Simulation summary

Calculations on an adlayer of CH3O on Ru(10-15) (1.35 nm² cell) with RPBE//rev-vdW-DF2 (remark: a forced packing, past saturation) yield a ΔE$_f$ per adsorbate at θ = 11.8 nm⁻² (ref. CH$_4$(g), H$_2$O(g), H$_2$(g)) of 2.12 eV.
With RPBE//rev-vdW-DF2, we obtain for an adlayer of SiCl on Si-terminated C49-TiSi2(021) (axes a < c < b) (1.36 nm² cell) (remark: not checked against measurements) a ΔE$_f$ per adsorbate at θ = 0.7 nm⁻² (ref. SiH$_4$(g), HCl(g), H$_2$(g)) of -1.09 eV, a ΔE$_f$ per adsorbate at θ = 3.7 nm⁻² (ref. SiH$_4$(g), HCl(g), H$_2$(g)) of -0.86 eV, a ΔE$_f$ per adsorbate at θ = 7.4 nm⁻² (ref. SiH$_4$(g), HCl(g), H$_2$(g)) of -0.69 eV, a ΔE$_f$ per adsorbate at θ = 8.8 nm⁻² (ref. SiH$_4$(g), HCl(g), H$_2$(g)) of -0.45 eV and a ΔE$_f$ per adsorbate at θ = 11.1 nm⁻² (ref. SiH$_4$(g), HCl(g), H$_2$(g)) of -0.24 eV.
With RPBE//rev-vdW-DF2, we obtain for an adlayer of atomic F on Mo/Si-terminated tetragonal MoSi2(110) (1.25 nm² cell) (remark: not checked against measurements; at best metastable in rev-vdW-DF2) an average formation energy per adsorbed species at 16.8 per square nanometre, relative to F$_2$ in the gas phase of -2.77 eV.
With rev-vdW-DF2, we obtain for atomic Cl adlayer on Mo(321) (periodic surface cell of 1.11 square nanometres) an average formation energy per adsorbed species at 0.9 per square nanometre, relative to Cl$_2$ in the gas phase of -3.28 eV, an average formation energy per adsorbed species at 3.6 per square nanometre, relative to Cl$_2$ in the gas phase of -3.22 eV, an average formation energy per adsorbed species at 5.4 per square nanometre, relative to Cl$_2$ in the gas phase of -3.10 eV, an average formation energy per adsorbed species at 7.2 per square nanometre, relative to Cl$_2$ in the gas phase of -2.97 eV, an average formation energy per adsorbed species at 9.0 per square nanometre, relative to Cl$_2$ in the gas phase of -2.80 eV and an average formation energy per adsorbed species at 10.8 per square nanometre, relative to Cl$_2$ in the gas phase of -2.65 eV.